AlBe2F8K [R-3m]
functional: r²SCAN shifted to the HSE06 gap
onset of direct absorption at 1 per μm: 9.16 eV
calculated onset above band gap: 0.17 eV
onset of direct absorption at 10 per μm: 10.80 eV
direct absorption at 589 nm: 0.00 per μm
efficiency of an ideal solar cell 0.5 μm thick by direct absorption: 0.0 %